Calculations on a surface W atom (bonded to 10 W, and to Al of the adsorbate; level with the adsorbate-free surface's top heavy atom; W-W 2.69 to 3.17 Å, W-adsorbate Al 3.14 Å) beside the adsorbed product of the step AlCl3 → AlCl2* + Cl* on W(110) (clean surface) (coverage 0.88 per nm²) with r2SCAN on r2SCAN+rVV10 geometries (remark: the product may have lower forms) yield an atoms-in-molecules (AIM) charge on W in the ground state of -0.01 e and a Bader atomic charge q(W) in the core-hole final state, hole charge counted of -0.61 e.
Calculations on an interstitial H atom complexed with W-site Re in 2H-WSe2 (2H polytype, at the measured lattice, charge 0, atom: W with 1 H at 1.81 Å and 6 Se at 2.52 to 2.58 Å, 1.8 Å from the defect) with DFT-r2SCAN yield a QTAIM atomic charge of W in the ground state of 1.17 e and a defect-induced change in the Bader charge on tungsten of 0.09 e.